Computed values

Q: What does r2SCAN give for Sn substituting for Sb (site 4 of 4) in In5GaAs2Sb4 in Pm (1 in 8)?
A: The density of electronic states g(E) within roughly 0.4 eV on either side of the Fermi level is 0.467 states/eV per atom.

Task: estimate the r2SCAN result for the Sc-Zn-Ga-Al compound ScZnGaAl in Pmmm.
Answer: density of electronic states g(E) within roughly 0.4 eV on either side of the Fermi level 0.292 states/eV per atom

Q: What does PBEsol give for a neutral H interstitial in SrW4O12 in Im-3m (34-atom cell) (remark: doubtful: the cell's symmetry or starting geometry may have kept it from a lower structure)?
A: The density of electronic states g(E) within roughly 0.4 eV on either side of the Fermi level is 0.206 states/eV per atom.

Task: estimate the WC result for the Nb-W-Mo compound NbW2Mo5 in I4/mmm.
Answer: density of electronic states g(E) within roughly 0.4 eV on either side of the Fermi level 0.513 states/eV per atom

Q: What does GAM give for a neutral vacancy on the zinc sublattice (VZn) (11-fold site) in Sr-Ca-Zn compound Sr2Ca2Zn3 in R-3m (28-atom cell)?
A: The density of electronic states g(E) within roughly 0.4 eV on either side of the Fermi level is 0.850 states/eV per atom.

Task: estimate the PBEsol result for Pd3Cu2Sb in P2/m.
Answer: density of electronic states g(E) within roughly 0.4 eV on either side of the Fermi level 0.367 states/eV per atom

Task: estimate the r2SCAN+D3(BJ)-ATM result for a neutral Pt vacancy (5-fold site) in Sr2Pt3Ga4Sn in P-4m2 (30-atom cell).
Answer: density of electronic states g(E) within roughly 0.4 eV on either side of the Fermi level 0.429 states/eV per atom

Task: estimate the r2SCAN result for the Mg-Zn compound Mg7Zn in P3m1.
Answer: density of electronic states g(E) within roughly 0.4 eV on either side of the Fermi level 0.324 states/eV per atom

Q: What does PBEsol give for Sn3Ge7Si6 in Cm?
A: The density of electronic states g(E) within roughly 0.4 eV on either side of the Fermi level is 0.082 states/eV per atom.

Task: estimate the r2SCAN result for titanium nitride (Ti6N) in C2/m.
Answer: density of electronic states g(E) within roughly 0.4 eV on either side of the Fermi level 0.824 states/eV per atom

Task: estimate the r2SCAN result for the Ta-Ti compound Ta2Ti in P63/mmc.
Answer: density of electronic states g(E) within roughly 0.4 eV on either side of the Fermi level 1.110 states/eV per atom

Q: What does HSEsol give for a neutral Sc vacancy in ScTi2Ru3 in P4/mmm (54-atom cell) (remark: doubtful)?
A: The density of electronic states g(E) within roughly 0.4 eV on either side of the Fermi level is 0.326 states/eV per atom.

Task: estimate the r2SCAN result for a lead-for-platinum substitution (PbPt) (next to 11 Fe and 1 Mn) in Mn-Fe-Pt compound MnFe8Pt3 in P2/m (1 in 6) (remark: not the ground state).
Answer: density of electronic states g(E) within roughly 0.4 eV on either side of the Fermi level 0.589 states/eV per atom, near-EF spin polarization -55.35 %, net spin magnetic moment per cell 56.38 μB and largest local spin magnetic moment μ_spin 3.893 μB

Q: What does rVV10 give for an antimony-for-platinum substitution (SbPt) (site 2 of 2) in zirconium tantalum platinum selenide (ZrTa2Pt2Se10) in P3m1 (1 in 6)?
A: The density of electronic states g(E) within roughly 0.4 eV on either side of the Fermi level is 0.386 states/eV per atom.

Q: What does HSE06 give for a vanadium-for-molybdenum substitution (next to 6 Ge and 4 Si) in WMo2Ge3Si3 in Cm (1 in 6)?
A: The density of electronic states g(E) within roughly 0.4 eV on either side of the Fermi level is 0.171 states/eV per atom.

Q: What does r2SCAN give for a neutral vacancy on the barium sublattice (VBa) (next to 2 Cu, 2 Ge and 8 Si) in Ba2CuGeSi2 in Fmmm (24-atom cell)?
A: The density of electronic states g(E) within roughly 0.4 eV on either side of the Fermi level is 0.390 states/eV per atom.

Q: What does PBEsol give for the Ni-Cu compound NiCu in R-3m?
A: The density of electronic states g(E) within roughly 0.4 eV on either side of the Fermi level is 1.053 states/eV per atom, the near-EF spin polarization is -39.83 % and the largest local spin magnetic moment μ_spin is 0.448 μB.

Task: estimate the r2SCAN-L result for Ag2Pd4Al in P1.
Answer: density of electronic states g(E) within roughly 0.4 eV on either side of the Fermi level 0.417 states/eV per atom

Q: What does BEEF-vdW give for an arsenic-for-tin substitution (AsSn) in La-Au-Sn compound La5AuSn2 in Pbam (1 in 8)?
A: The density of electronic states g(E) within roughly 0.4 eV on either side of the Fermi level is 1.158 states/eV per atom.

Task: estimate the r2SCAN result for a neutral vacancy on the nitrogen sublattice (VN) (site 2 of 2) in Zr8Ga4CN3 in P-3m1 (48-atom cell).
Answer: density of electronic states g(E) within roughly 0.4 eV on either side of the Fermi level 0.396 states/eV per atom

Q: What does HSE06 give for an yttrium-for-lanthanum substitution (YLa) in La-Au-Zn-Ga compound La2Au4ZnGa3 in C222 (1 in 6)?
A: The density of electronic states g(E) within roughly 0.4 eV on either side of the Fermi level is 0.439 states/eV per atom.

Q: What does HSE06 give for a neutral vacancy on the platinum sublattice (VPt) (site 2 of 4) in Sr-Pt-Zn compound Sr3Pt8Zn in Cm (36-atom cell)?
A: The density of electronic states g(E) within roughly 0.4 eV on either side of the Fermi level is 0.378 states/eV per atom.

Q: What does r2SCAN give for Mo10Si5P in C2?
A: The density of electronic states g(E) within roughly 0.4 eV on either side of the Fermi level is 0.677 states/eV per atom.

Q: What does r2SCAN give for a bismuth-for-niobium substitution (BiNb) in NbSi4C5 in P3m1 (1 in 7)?
A: The density of electronic states g(E) within roughly 0.4 eV on either side of the Fermi level is 0.185 states/eV per atom.

Task: estimate the HSE06 result for manganese gallium germanide (MnGaGe) in P4/nmm.
Answer: density of electronic states g(E) within roughly 0.4 eV on either side of the Fermi level 0.267 states/eV per atom, near-EF spin polarization -1.34 % and largest local spin magnetic moment μ_spin 4.014 μB
When MnGaGe (P4/nmm) is measured, the ordered moment is 1.66 μB (Cu2Sb type, for Mn, M(I) site).

Q: What does OFR2 give for WSi7C8 in Pm?
A: The density of electronic states g(E) within roughly 0.4 eV on either side of the Fermi level is 0.148 states/eV per atom.

Task: estimate the HSE03 result for an antimony-for-tin substitution (SbSn) in Sn2GeTe4 in P-1 (1 in 10).
Answer: density of electronic states g(E) within roughly 0.4 eV on either side of the Fermi level 0.337 states/eV per atom

Q: What does r2SCAN give for a lanthanum-for-yttrium substitution (LaY) (8-fold site) in Y-Pd-Ga compound Y3Pd2Ga in P4/mmm (1 in 12)?
A: The density of electronic states g(E) within roughly 0.4 eV on either side of the Fermi level is 0.565 states/eV per atom.

Q: What does optPBE-vdW give for a copper-for-hafnium substitution (CuHf) in rock-salt HfN in Fm-3m (1 in 27) (remark: doubtful)?
A: The density of electronic states g(E) within roughly 0.4 eV on either side of the Fermi level is 0.270 states/eV per atom.

Q: What does r2SCAN+SOC give for Pt2Al in Pnma?
A: The density of electronic states g(E) within roughly 0.4 eV on either side of the Fermi level is 0.358 states/eV per atom.

Task: estimate the HSE06 result for cerium nickel silicide (CeNi9Si2) in I41/amd.
Answer: density of electronic states g(E) within roughly 0.4 eV on either side of the Fermi level 0.458 states/eV per atom

Q: What does PBEsol give for the Hf-Ta-Al compound HfTaAl4 in F-43m?
A: The density of electronic states g(E) within roughly 0.4 eV on either side of the Fermi level is 0.461 states/eV per atom.